Au2InSn4 in #166
functional: PET-OMAD-S (machine-learned potential)
remark: without LO-TO splitting
top zone-centre optical mode: 139 cm-1

C10H12O8 in #2
functional: rVV10
remark: without LO-TO splitting
top zone-centre optical mode: 3125 cm-1

Ti5Co in #123
functional: DFT-PBEsol
remark: without LO-TO splitting
top zone-centre optical mode: 297 cm-1

Sc2NAs in #166
functional: MACE-MPA-0 (machine-learned potential)
remark: without LO-TO splitting
top zone-centre optical mode: 335 cm-1

VRh6In in #123
functional: DFT-PBEsol
remark: without LO-TO splitting
top zone-centre optical mode: 240 cm-1

NbPt in Pnma
functional: DFT-PBEsol
remark: without LO-TO splitting
top zone-centre optical mode: 236 cm-1

Ta2IrAl3 in P63/mmc
functional: MACE-MPA-0 (machine-learned potential)
remark: without LO-TO splitting
top zone-centre optical mode: 458 cm-1

W4Cr3 in #166
functional: SevenNet-0 (machine-learned potential)
remark: without LO-TO splitting
top zone-centre optical mode: 205 cm-1